Relaxed structures from a DFT study of the reaction O-SiHMe(OEt)* + H2O → O-SiHMe(OH)* + EtOH (co-reactant's ligand exchange; following O-H* + SiHMe(OEt)2 → O-SiHMe(OEt)* + EtOH; the grafted Si is bonded to one O of the surface) on α-cristobalite SiO2(101) with 4.9 single silanols per nm²

They can include metastable forms, forms that only their symmetry keeps from distorting, and reference structures, such as a clean host or a free molecule. Many lattices were held, and may come from another functional. Learned potentials proposed many of the starting structures, and made any amorphous part.

A slab (3 C, 24 H, 65 O and 33 Si atoms), relaxed in r2SCAN+rVV10 with the first 40 atoms held:
125
Lattice="12.8567 0 0 -2.0524 12.6918 0 0 0 25" pbc="T T F"
H 7.08 2.814 6
H 3.353 5.987 6
H -0.375 9.16 6
H 8.755 12.333 6
H 1.73 0.184 6.474
H 10.859 3.357 6.474
H 7.132 6.53 6.474
H 3.405 9.703 6.474
O 5.86 1.102 7.332
O 2.133 4.275 7.332
O 11.262 7.448 7.332
O 7.535 10.621 7.332
Si 6.589 2.542 7.355
Si 2.862 5.715 7.355
Si -0.866 8.888 7.355
Si 8.264 12.061 7.355
Si 2.254 0.295 7.843
O 9.267 0.518 7.774
Si 11.383 3.467 7.843
O 5.539 3.691 7.774
Si 7.656 6.64 7.843
O 1.812 6.864 7.774
Si 3.929 9.813 7.843
O 10.941 10.037 7.774
O 0 2.816 7.898
O 9.129 5.989 7.898
O 5.402 9.162 7.898
O 1.675 12.335 7.898
Si 5.232 0.017 8.345
O 2.383 1.84 8.29
Si 1.505 3.19 8.345
O 11.512 5.013 8.29
Si 10.634 6.363 8.345
O 7.785 8.186 8.29
Si 6.907 9.536 8.345
O 4.058 11.358 8.29
O 7.806 2.577 8.414
O 4.078 5.75 8.414
O 0.351 8.923 8.414
O 9.481 12.096 8.414
Si 9.109 1.72 8.854
O 10.409 2.678 8.865
Si 5.379 4.893 8.856
O 6.682 5.848 8.865
Si 1.651 8.065 8.854
O 2.953 9.021 8.866
Si 10.776 11.238 8.85
O -0.772 12.188 8.868
O 5.223 0.628 9.845
O 1.524 3.85 9.811
O 10.665 7.008 9.821
O 6.951 10.177 9.82
O 10.53 10.666 10.34
O 8.939 1.153 10.357
O 5.195 4.334 10.364
O 1.457 7.492 10.354
O 0.13 2.136 11.228
O 9.202 5.336 11.219
O 5.458 8.522 11.211
Si 6.261 9.931 11.249
Si 4.598 0.412 11.322
Si 0.865 3.582 11.252
Si 9.986 6.754 11.256
O 1.735 11.699 11.338
O -0.19 4.76 11.587
O 8.961 7.955 11.586
O 5.255 11.15 11.561
O 3.609 1.637 11.684
Si 9.42 1.367 11.892
Si 5.668 4.554 11.9
Si 1.92 7.688 11.895
Si 11.038 10.843 11.866
O -0.354 10.185 12.017
O 10.898 0.774 12.148
O 3.402 7.096 12.137
O 7.138 3.941 12.154
O 9.518 2.934 12.276
O 5.79 6.124 12.275
O 2.02 9.248 12.305
O -1.664 12.399 12.272
O 5.789 0.411 12.419
Si 12.456 1.114 12.38
O 2.036 3.654 12.357
Si 8.688 4.313 12.375
O 11.14 6.766 12.391
Si 4.944 7.496 12.364
O 7.408 9.934 12.39
Si 1.158 10.611 12.39
Si -0.402 5.886 12.736
Si 8.728 9.067 12.743
Si 5.068 12.242 12.747
O 8.37 0.577 12.832
Si 3.339 2.796 12.792
O 0.877 6.873 12.829
O 9.999 10.064 12.836
O 4.622 3.785 12.863
O -0.143 1.812 13.83
O 8.927 5.022 13.828
O 5.162 8.222 13.814
O 1.249 11.226 13.866
H 0.781 1.819 14.134
H 4.963 10.506 14.13
O 2.91 2.189 14.225
H 9.839 4.983 14.154
O -0.755 5.159 14.153
H 6.07 8.19 14.152
O 8.38 8.325 14.152
O 4.895 11.47 14.165
H -0.392 4.276 14.296
H 8.698 7.419 14.26
H 3.489 1.55 14.707
H 6.32 1.841 14.724
Si 1.441 11.565 15.443
O 4.268 0.329 15.518
C 6.029 1.946 15.772
H 5.317 2.772 15.848
H 3.349 10.062 15.891
H 0.084 11.766 15.997
H 4.1 12.535 16.224
C 5.434 0.663 16.3
H 6.92 2.206 16.349
H 1.802 9.298 16.269
C 2.363 10.235 16.329
H 5.129 0.777 17.347
H 2.495 10.477 17.387

A slab (3 C, 24 H, 65 O and 33 Si atoms), relaxed in r2SCAN+rVV10 with the first 40 atoms held:
125
Lattice="12.8567 0 0 -2.0524 12.6918 0 0 0 25" pbc="T T F"
H 7.08 2.814 6
H 3.353 5.987 6
H -0.375 9.16 6
H 8.755 12.333 6
H 1.73 0.184 6.474
H 10.859 3.357 6.474
H 7.132 6.53 6.474
H 3.405 9.703 6.474
O 5.86 1.102 7.332
O 2.133 4.275 7.332
O 11.262 7.448 7.332
O 7.535 10.621 7.332
Si 6.589 2.542 7.355
Si 2.862 5.715 7.355
Si -0.866 8.888 7.355
Si 8.264 12.061 7.355
Si 2.254 0.295 7.843
O 9.267 0.518 7.774
Si 11.383 3.467 7.843
O 5.539 3.691 7.774
Si 7.656 6.64 7.843
O 1.812 6.864 7.774
Si 3.929 9.813 7.843
O 10.941 10.037 7.774
O 0 2.816 7.898
O 9.129 5.989 7.898
O 5.402 9.162 7.898
O 1.675 12.335 7.898
Si 5.232 0.017 8.345
O 2.383 1.84 8.29
Si 1.505 3.19 8.345
O 11.512 5.013 8.29
Si 10.634 6.363 8.345
O 7.785 8.186 8.29
Si 6.907 9.536 8.345
O 4.058 11.358 8.29
O 7.806 2.577 8.414
O 4.078 5.75 8.414
O 0.351 8.923 8.414
O 9.481 12.096 8.414
Si 9.108 1.722 8.848
O 10.41 2.678 8.865
Si 5.377 4.89 8.855
O 6.68 5.847 8.867
Si 1.651 8.067 8.857
O 2.956 9.019 8.866
Si 10.776 11.238 8.851
O -0.773 12.189 8.867
O 5.277 0.641 9.83
O 1.535 3.832 9.824
O 10.663 7.008 9.822
O 6.906 10.155 9.835
O 8.93 1.156 10.349
O 5.181 4.299 10.348
O 10.532 10.677 10.345
O 1.455 7.523 10.369
O 0.088 2.149 11.224
O 9.153 5.366 11.206
O 1.745 11.668 11.229
Si 4.593 0.386 11.264
Si 0.866 3.571 11.263
Si 9.969 6.766 11.252
O 5.454 8.538 11.328
Si 6.254 9.946 11.295
O 3.567 1.6 11.561
O -0.158 4.774 11.598
O 8.967 7.984 11.583
O 5.267 11.183 11.615
Si 9.405 1.401 11.877
Si 5.642 4.511 11.888
Si 1.905 7.718 11.915
Si 11.042 10.863 11.871
O -0.344 10.229 12.024
O 10.866 0.774 12.146
O 7.122 3.917 12.144
O 9.532 2.971 12.238
O 5.739 6.079 12.249
O 3.371 7.099 12.168
O 2.01 9.275 12.346
O -1.679 12.424 12.275
O 5.732 0.411 12.416
Si 12.419 1.125 12.373
O 2.021 3.578 12.397
Si 8.664 4.327 12.357
O 11.118 6.746 12.391
Si 4.921 7.462 12.426
O 7.434 9.97 12.401
Si 1.174 10.659 12.369
Si 3.34 2.696 12.731
Si -0.408 5.895 12.743
O 8.331 0.66 12.825
O 4.603 3.704 12.836
O 0.845 6.912 12.84
Si 8.74 9.087 12.751
O 10.017 10.078 12.847
Si 5.049 12.304 12.762
O -0.2 1.83 13.828
O 8.893 5.027 13.816
O 1.276 11.448 13.785
O 5.106 8.047 13.928
H 3.189 0.952 14.115
O 3.02 1.908 14.125
H 9.804 4.993 14.146
H 0.709 1.792 14.16
O -0.745 5.157 14.158
H 8.677 7.416 14.242
H 6.01 8.248 14.208
O 8.407 8.34 14.158
O 4.914 11.582 14.19
H -0.429 4.251 14.263
H 1.824 11.095 14.524
H 2.623 8.289 14.806
H 5.229 1.165 15.417
H 1.071 8.897 15.43
C 2.063 8.531 15.709
Si 4.32 11.69 15.705
O 2.937 10.787 15.791
H 6.883 1.377 15.992
C 5.986 0.758 16.095
H 1.932 7.612 16.286
C 2.813 9.55 16.528
H 5.301 11.075 16.625
H 3.813 9.182 16.778
H 5.612 0.868 17.117
H 2.287 9.775 17.462

A slab (3 C, 24 H, 65 O and 33 Si atoms), relaxed in r2SCAN+rVV10 with the first 40 atoms held:
125
Lattice="12.8567 0 0 -2.0524 12.6918 0 0 0 25" pbc="T T F"
H 7.08 2.814 6
H 3.353 5.987 6
H -0.375 9.16 6
H 8.755 12.333 6
H 1.73 0.184 6.474
H 10.859 3.357 6.474
H 7.132 6.53 6.474
H 3.405 9.703 6.474
O 5.86 1.102 7.332
O 2.133 4.275 7.332
O 11.262 7.448 7.332
O 7.535 10.621 7.332
Si 6.589 2.542 7.355
Si 2.862 5.715 7.355
Si -0.866 8.888 7.355
Si 8.264 12.061 7.355
Si 2.254 0.295 7.843
O 9.267 0.518 7.774
Si 11.383 3.467 7.843
O 5.539 3.691 7.774
Si 7.656 6.64 7.843
O 1.812 6.864 7.774
Si 3.929 9.813 7.843
O 10.941 10.037 7.774
O 0 2.816 7.898
O 9.129 5.989 7.898
O 5.402 9.162 7.898
O 1.675 12.335 7.898
Si 5.232 0.017 8.345
O 2.383 1.84 8.29
Si 1.505 3.19 8.345
O 11.512 5.013 8.29
Si 10.634 6.363 8.345
O 7.785 8.186 8.29
Si 6.907 9.536 8.345
O 4.058 11.358 8.29
O 7.806 2.577 8.414
O 4.078 5.75 8.414
O 0.351 8.923 8.414
O 9.481 12.096 8.414
Si 10.775 11.238 8.85
Si 9.107 1.721 8.85
O 10.409 2.678 8.864
Si 5.377 4.889 8.853
O 6.679 5.847 8.867
Si 1.652 8.068 8.86
O 2.957 9.02 8.865
O -0.773 12.187 8.867
O 5.278 0.646 9.829
O 1.531 3.83 9.825
O 10.663 7.006 9.823
O 6.912 10.168 9.829
O 5.18 4.284 10.34
O 10.516 10.67 10.339
O 8.929 1.155 10.352
O 1.47 7.54 10.381
O 0.078 2.153 11.232
O 9.171 5.351 11.212
O 1.738 11.666 11.199
Si 4.588 0.384 11.259
Si 0.864 3.572 11.266
Si 9.976 6.757 11.255
O 5.462 8.531 11.29
Si 6.252 9.947 11.282
O 3.565 1.597 11.565
O -0.151 4.783 11.602
O 8.963 7.968 11.589
O 5.254 11.171 11.611
Si 9.397 1.385 11.885
Si 5.642 4.5 11.878
Si 1.912 7.74 11.931
Si 11.032 10.856 11.86
O -0.354 10.219 11.995
O 7.124 3.912 12.135
O 10.861 0.765 12.155
O 5.74 6.072 12.219
O 3.383 7.137 12.203
O 9.523 2.954 12.255
O -1.685 12.416 12.262
O 5.721 0.393 12.416
Si 12.416 1.118 12.377
O 2.022 3.58 12.397
Si 8.665 4.316 12.361
O 11.127 6.753 12.394
Si 4.948 7.465 12.406
O 1.999 9.295 12.378
O 7.43 9.967 12.39
Si 1.153 10.678 12.35
Si 3.338 2.695 12.736
Si -0.399 5.903 12.747
Si 8.734 9.083 12.744
O 8.324 0.633 12.827
O 4.603 3.703 12.832
O 0.855 6.921 12.849
O 10.014 10.068 12.844
Si 5.034 12.285 12.767
O 1.232 11.495 13.749
O -0.191 1.809 13.835
O 8.888 5.025 13.816
O 5.215 8.057 13.895
O 3.007 1.921 14.131
H 6.144 8.199 14.134
H 3.233 0.978 14.156
H 0.723 1.771 14.156
H 9.793 4.979 14.159
O -0.734 5.171 14.166
O 8.376 8.342 14.153
O 4.895 11.552 14.188
H -0.403 4.272 14.283
H 8.681 7.432 14.261
H 1.774 11.116 14.487
H 3.078 8.605 14.892
H 0.619 9.106 15.098
O 2.838 10.536 15.615
Si 4.269 11.365 15.682
C 2.673 9.106 15.774
C 1.208 8.799 15.966
H 1.074 7.721 16.091
H 5.935 0.007 16.185
H 5.729 9.496 16.323
H 3.257 8.783 16.642
C 5.499 10.483 16.733
H 0.814 9.307 16.85
H 6.432 11.052 16.774
H 5.136 10.354 17.757

A slab (3 C, 24 H, 65 O and 33 Si atoms), relaxed in r2SCAN+rVV10 with the first 40 atoms held:
125
Lattice="12.8567 0 0 -2.0524 12.6918 0 0 0 25" pbc="T T F"
H 7.08 2.814 6
H 3.353 5.987 6
H -0.375 9.16 6
H 8.755 12.333 6
H 1.73 0.184 6.474
H 10.859 3.357 6.474
H 7.132 6.53 6.474
H 3.405 9.703 6.474
O 5.86 1.102 7.332
O 2.133 4.275 7.332
O 11.262 7.448 7.332
O 7.535 10.621 7.332
Si 6.589 2.542 7.355
Si 2.862 5.715 7.355
Si -0.866 8.888 7.355
Si 8.264 12.061 7.355
Si 2.254 0.294 7.843
O 9.266 0.518 7.774
Si 11.383 3.467 7.843
O 5.539 3.691 7.774
Si 7.656 6.64 7.843
O 1.812 6.864 7.774
Si 3.929 9.813 7.843
O 10.942 10.037 7.774
O 0 2.816 7.898
O 9.129 5.989 7.898
O 5.402 9.162 7.898
O 1.675 12.335 7.898
Si 5.232 0.017 8.345
O 2.383 1.84 8.29
Si 1.505 3.19 8.345
O 11.512 5.013 8.29
Si 10.634 6.363 8.345
O 7.785 8.186 8.29
Si 6.907 9.536 8.345
O 4.058 11.358 8.29
O 7.806 2.577 8.414
O 4.078 5.75 8.414
O 0.351 8.923 8.414
O 9.48 12.096 8.414
Si 10.775 11.238 8.85
Si 9.109 1.72 8.854
O 10.409 2.678 8.865
Si 5.378 4.893 8.857
O 6.681 5.848 8.866
Si 1.651 8.066 8.854
O 2.954 9.021 8.867
O -0.773 12.188 8.869
O 5.23 0.634 9.842
O 1.526 3.846 9.813
O 10.668 7.008 9.822
O 6.943 10.175 9.822
O 10.527 10.663 10.338
O 8.944 1.152 10.359
O 5.191 4.332 10.363
O 1.454 7.495 10.354
O 0.131 2.133 11.232
O 9.205 5.331 11.215
O 5.47 8.509 11.219
Si 4.601 0.404 11.314
Si 0.868 3.577 11.254
Si 9.989 6.749 11.255
Si 6.265 9.922 11.258
O 1.742 11.688 11.311
O -0.184 4.758 11.592
O 8.963 7.948 11.587
O 5.253 11.134 11.585
O 3.604 1.622 11.678
Si 9.422 1.366 11.894
Si 5.667 4.544 11.9
Si 1.923 7.687 11.893
Si 11.041 10.837 11.861
O -0.349 10.182 12.003
O 7.14 3.932 12.145
O 3.402 7.089 12.127
O 10.899 0.771 12.156
O 9.522 2.933 12.279
O 5.786 6.111 12.284
O 2.026 9.246 12.305
O -1.662 12.393 12.269
O 5.787 0.401 12.415
Si 12.458 1.107 12.382
O 2.04 3.643 12.36
Si 8.688 4.31 12.371
O 11.142 6.761 12.39
Si 4.944 7.485 12.368
O 7.42 9.93 12.392
Si 1.163 10.61 12.372
Si -0.398 5.885 12.738
Si 8.736 9.06 12.746
O 8.368 0.58 12.831
Si 3.341 2.778 12.79
O 0.878 6.875 12.828
O 10.009 10.055 12.836
Si 5.07 12.241 12.758
O 4.625 3.765 12.861
O -0.13 1.796 13.836
O 8.918 5.024 13.823
O 5.143 8.208 13.82
O 1.249 11.251 13.84
H 0.802 1.826 14.115
O 2.908 2.165 14.221
H 9.827 4.981 14.157
O -0.751 5.163 14.157
H 8.692 7.403 14.25
H 6.049 8.202 14.164
O 8.399 8.319 14.157
H 4.861 10.544 14.196
O 4.906 11.509 14.195
H -0.379 4.285 14.308
H 3.472 1.507 14.695
H 6.309 1.811 14.734
Si 1.618 11.451 15.41
O 4.262 0.296 15.54
C 5.992 1.955 15.77
H 5.268 2.774 15.796
H 2.676 10.504 15.828
H -0.683 11.996 16.061
C 5.402 0.686 16.335
H -0.353 10.273 16.281
H 4.082 12.566 16.314
H 6.865 2.252 16.356
C 0.07 11.275 16.395
H 5.067 0.837 17.368
H 0.254 11.445 17.46

A slab (3 C, 26 H, 66 O and 33 Si atoms), relaxed in r2SCAN+rVV10 with the first 40 atoms held:
128
Lattice="12.8567 0 0 -2.0524 12.6918 0 0 0 25" pbc="T T F"
H 7.08 2.814 6
H 3.353 5.987 6
H -0.375 9.16 6
H 8.755 12.333 6
H 1.73 0.184 6.474
H 10.859 3.357 6.474
H 7.132 6.53 6.474
H 3.405 9.703 6.474
O 5.86 1.102 7.332
O 2.133 4.275 7.332
O 11.262 7.448 7.332
O 7.535 10.621 7.332
Si 6.589 2.542 7.355
Si 2.862 5.715 7.355
Si -0.866 8.888 7.355
Si 8.264 12.061 7.355
Si 2.254 0.294 7.843
O 9.266 0.518 7.774
Si 11.383 3.467 7.843
O 5.539 3.691 7.774
Si 7.656 6.64 7.843
O 1.812 6.864 7.774
Si 3.929 9.813 7.843
O 10.942 10.037 7.774
O 0 2.816 7.898
O 9.129 5.989 7.898
O 5.402 9.162 7.898
O 1.675 12.335 7.898
Si 5.232 0.017 8.345
O 2.383 1.84 8.29
Si 1.505 3.19 8.345
O 11.512 5.013 8.29
Si 10.634 6.363 8.345
O 7.785 8.186 8.29
Si 6.907 9.536 8.345
O 4.058 11.358 8.29
O 7.806 2.577 8.414
O 4.078 5.75 8.414
O 0.351 8.923 8.414
O 9.48 12.096 8.414
Si 5.379 4.891 8.849
Si 10.775 11.238 8.849
Si 9.109 1.72 8.851
O 10.409 2.678 8.864
O 6.679 5.85 8.865
Si 1.652 8.064 8.856
O 2.952 9.024 8.867
O -0.772 12.186 8.869
O 5.232 0.647 9.829
O 1.548 3.831 9.824
O 10.685 7.019 9.815
O 6.887 10.178 9.831
O 5.205 4.278 10.333
O 10.518 10.67 10.338
O 8.947 1.147 10.352
O 1.48 7.483 10.357
O 0.175 2.113 11.243
O 9.223 5.342 11.193
Si 10.012 6.754 11.25
Si 4.615 0.428 11.3
Si 0.904 3.56 11.273
O 5.472 8.562 11.332
Si 6.278 9.967 11.312
O 1.812 11.685 11.348
O 3.584 1.624 11.647
O -0.152 4.736 11.609
O 8.991 7.954 11.588
O 5.297 11.184 11.716
Si 11.075 10.821 11.848
Si 9.47 1.379 11.87
Si 5.716 4.515 11.852
Si 1.958 7.666 11.896
O -0.309 10.168 11.925
O 10.935 0.748 12.105
O 7.187 3.897 12.099
O 3.432 7.058 12.145
O 9.602 2.95 12.225
O 5.84 6.09 12.166
Si 8.727 4.301 12.339
O 2.056 9.227 12.303
O -1.62 12.371 12.281
O 5.815 0.521 12.376
Si 12.487 1.081 12.376
O 2.06 3.619 12.404
O 11.171 6.751 12.38
Si 4.98 7.438 12.395
O 7.489 9.97 12.384
Si 1.188 10.584 12.358
Si -0.374 5.875 12.741
Si 8.775 9.066 12.747
O 8.425 0.641 12.849
Si 3.391 2.774 12.779
O 4.673 3.759 12.829
O 0.906 6.861 12.83
O 10.076 10.027 12.846
Si 5.078 12.367 12.804
O -0.149 1.763 13.841
O 8.939 4.998 13.8
O 1.209 11.189 13.843
O 5.203 7.965 13.918
H 9.844 4.959 14.145
H 0.746 1.699 14.205
O 3.073 2.129 14.232
O -0.736 5.166 14.164
H 6.125 8.105 14.187
O 8.407 8.327 14.151
H -0.357 4.294 14.329
H 8.728 7.424 14.273
O 4.798 11.792 14.293
H 3.709 1.506 14.63
H 3.941 12.08 14.668
Si 1.147 11.625 15.399
O 4.48 0.006 15.514
H 4.554 8.917 15.644
H 4.936 10.371 15.574
H -0.097 12.397 15.627
H 6.717 1.37 15.954
H 5.335 2.453 16.224
O 4.636 9.699 16.205
H 0.604 9.426 16.288
H 2.334 9.803 16.515
C 5.891 1.604 16.63
C 1.319 10.211 16.555
C 4.995 0.405 16.813
H 3.488 12.246 17.235
H 4.153 0.641 17.475
H 6.315 1.9 17.592
H 1.107 10.514 17.585

A slab (3 C, 26 H, 66 O and 33 Si atoms), relaxed in r2SCAN+rVV10 with the first 40 atoms held:
128
Lattice="12.8567 0 0 -2.0524 12.6918 0 0 0 25" pbc="T T F"
H 7.08 2.814 6
H 3.353 5.987 6
H -0.375 9.16 6
H 8.755 12.333 6
H 1.73 0.184 6.474
H 10.859 3.357 6.474
H 7.132 6.53 6.474
H 3.405 9.703 6.474
O 5.86 1.102 7.332
O 2.133 4.275 7.332
O 11.262 7.448 7.332
O 7.535 10.621 7.332
Si 6.589 2.542 7.355
Si 2.862 5.715 7.355
Si -0.866 8.888 7.355
Si 8.264 12.061 7.355
Si 2.254 0.294 7.843
O 9.266 0.518 7.774
Si 11.383 3.467 7.843
O 5.539 3.691 7.774
Si 7.656 6.64 7.843
O 1.812 6.864 7.774
Si 3.929 9.813 7.843
O 10.942 10.037 7.774
O 0 2.816 7.898
O 9.129 5.989 7.898
O 5.402 9.162 7.898
O 1.675 12.335 7.898
Si 5.232 0.017 8.345
O 2.383 1.84 8.29
Si 1.505 3.19 8.345
O 11.512 5.013 8.29
Si 10.634 6.363 8.345
O 7.785 8.186 8.29
Si 6.907 9.536 8.345
O 4.058 11.358 8.29
O 7.806 2.577 8.414
O 4.078 5.75 8.414
O 0.351 8.923 8.414
O 9.48 12.096 8.414
Si 1.648 8.064 8.845
Si 9.11 1.722 8.851
O 10.409 2.68 8.864
Si 5.379 4.893 8.852
O 6.68 5.851 8.865
O 2.953 9.018 8.87
Si 10.777 11.237 8.852
O -0.771 12.187 8.868
O 5.232 0.62 9.842
O 1.553 3.838 9.819
O 10.69 7.017 9.815
O 6.889 10.169 9.838
O 5.206 4.315 10.35
O 1.426 7.458 10.325
O 10.541 10.663 10.343
O 8.956 1.156 10.354
O 0.198 2.087 11.217
O 9.227 5.332 11.184
Si 10.021 6.741 11.249
Si 4.634 0.41 11.327
Si 0.917 3.538 11.266
O 5.489 8.528 11.325
Si 6.29 9.939 11.321
O 1.811 11.675 11.391
O -0.163 4.696 11.605
O 9.001 7.937 11.595
O 3.62 1.619 11.665
Si 1.938 7.619 11.846
O 5.295 11.135 11.751
Si 9.483 1.386 11.871
Si 5.71 4.52 11.876
Si 11.091 10.814 11.858
O 3.416 6.995 12.025
O -0.295 10.16 11.966
O 10.95 0.761 12.104
O 7.186 3.906 12.103
O 9.601 2.954 12.245
Si 8.727 4.305 12.34
O 5.836 6.09 12.254
O 2.07 9.173 12.268
O -1.614 12.364 12.287
O 5.844 0.471 12.392
Si 12.507 1.079 12.37
O 2.069 3.602 12.394
O 11.179 6.724 12.38
Si 4.932 7.419 12.363
O 7.494 9.932 12.399
Si 1.215 10.548 12.385
Si -0.374 5.834 12.736
O 8.441 0.639 12.841
Si 3.393 2.757 12.807
O 4.67 3.759 12.844
O 0.915 6.814 12.811
Si 8.794 9.044 12.76
O 10.082 10.021 12.846
Si 5.117 12.338 12.831
O -0.115 1.78 13.823
O 8.939 5.025 13.793
O 4.966 8.017 13.888
O 1.316 11.059 13.913
H 9.841 4.972 14.145
H 0.785 1.719 14.181
O 3.069 2.123 14.25
O -0.724 5.137 14.166
H 8.713 7.365 14.228
O 8.473 8.299 14.169
H -0.362 4.255 14.321
H 5.839 8.193 14.263
O 4.953 11.862 14.363
H 4.397 11.092 14.636
H 3.815 1.68 14.739
H 3.673 9.111 14.766
H 6.237 3.464 14.944
H 0.915 8.025 14.941
H 7.524 2.245 14.998
H 5.74 0.45 15.072
O 3.367 9.919 15.215
Si 1.764 10.319 15.318
O 5.126 1.048 15.534
C 6.818 2.818 15.607
C 0.713 8.837 15.644
H -0.348 9.094 15.56
H 7.398 3.451 16.285
C 5.908 1.896 16.389
H 1.685 11.339 16.372
H 0.888 8.46 16.655
H 5.184 2.464 16.979
H 6.483 1.268 17.079

A slab (3 C, 26 H, 66 O and 33 Si atoms), relaxed in r2SCAN+rVV10 with the first 40 atoms held:
128
Lattice="12.8567 0 0 -2.0524 12.6918 0 0 0 25" pbc="T T F"
H 7.08 2.814 6
H 3.353 5.987 6
H -0.375 9.16 6
H 8.755 12.333 6
H 1.73 0.184 6.474
H 10.859 3.357 6.474
H 7.132 6.53 6.474
H 3.405 9.703 6.474
O 5.86 1.102 7.332
O 2.133 4.275 7.332
O 11.262 7.448 7.332
O 7.535 10.621 7.332
Si 6.589 2.542 7.355
Si 2.862 5.715 7.355
Si -0.866 8.888 7.355
Si 8.264 12.061 7.355
Si 2.254 0.294 7.843
O 9.266 0.518 7.774
Si 11.383 3.467 7.843
O 5.539 3.691 7.774
Si 7.656 6.64 7.843
O 1.812 6.864 7.774
Si 3.929 9.813 7.843
O 10.942 10.037 7.774
O 0 2.816 7.898
O 9.129 5.989 7.898
O 5.402 9.162 7.898
O 1.675 12.335 7.898
Si 5.232 0.017 8.345
O 2.383 1.84 8.29
Si 1.505 3.19 8.345
O 11.512 5.013 8.29
Si 10.634 6.363 8.345
O 7.785 8.186 8.29
Si 6.907 9.536 8.345
O 4.058 11.358 8.29
O 7.806 2.577 8.414
O 4.078 5.75 8.414
O 0.351 8.923 8.414
O 9.48 12.096 8.414
Si 9.101 1.718 8.847
O 10.411 2.667 8.868
Si 5.383 4.894 8.852
O 6.682 5.852 8.865
Si 1.652 8.065 8.853
O 2.954 9.022 8.866
Si 10.776 11.237 8.853
O -0.775 12.192 8.868
O 5.234 0.645 9.841
O 1.496 3.793 9.842
O 10.686 7.021 9.814
O 6.97 10.187 9.814
O 8.843 1.146 10.331
O 1.476 7.478 10.349
O 10.56 10.653 10.344
O 5.226 4.331 10.361
O 9.347 5.272 11.217
O 5.52 8.49 11.181
Si 6.304 9.906 11.247
Si 4.64 0.403 11.324
Si 0.924 3.588 11.335
Si 10.05 6.73 11.26
O 1.757 11.704 11.305
O 0.196 2.154 11.47
O 8.972 7.881 11.607
O 5.274 11.097 11.585
O 3.66 1.618 11.747
O -0.103 4.785 11.685
Si 9.434 1.293 11.83
O 10.9 0.628 11.869
Si 5.772 4.551 11.874
Si 1.985 7.694 11.872
Si 11.072 10.814 11.871
O -0.307 10.177 12.025
O 7.244 3.934 12.092
O 3.462 7.079 12.095
O 2.102 9.262 12.241
O 9.595 2.846 12.256
O 5.871 6.116 12.262
Si 5.003 7.475 12.339
O -1.659 12.361 12.312
O 5.836 0.377 12.414
Si 12.369 1.028 12.422
O 2.165 3.703 12.368
Si 8.802 4.246 12.355
O 11.21 6.802 12.382
O 7.459 9.903 12.378
Si 1.214 10.604 12.359
Si 8.763 9.02 12.743
O 8.423 0.52 12.828
Si 3.453 2.828 12.801
Si -0.335 5.948 12.796
O 10.052 9.994 12.83
Si 5.109 12.201 12.76
O 4.759 3.774 12.862
O 0.954 6.927 12.852
O 9.028 4.937 13.817
O 5.199 8.205 13.789
O 1.375 11.214 13.835
O 12.222 1.497 13.952
H 9.939 4.915 14.149
H 6.105 8.196 14.133
O -0.704 5.323 14.243
O 8.406 8.305 14.165
H 4.896 10.491 14.168
O 4.939 11.457 14.191
O 3.075 2.32 14.295
H 8.735 7.406 14.289
H -0.088 2.176 14.392
H 6.155 1.619 14.707
H -0.082 4.687 14.652
H 3.533 1.584 14.781
H 1.749 3.023 15.011
H -1.03 12.577 15.216
O 0.852 3.336 15.303
Si 1.206 11.577 15.407
H -1.131 10.853 15.559
O 4.014 0.332 15.694
C 6.011 1.696 15.788
C -0.581 11.768 15.802
H 5.445 2.608 15.994
H 3.849 12.269 16.137
H 1.905 10.553 16.217
C 5.31 0.475 16.33
H 6.996 1.789 16.253
H 0.802 3.181 16.251
H -0.736 11.983 16.863
H 5.139 0.566 17.408
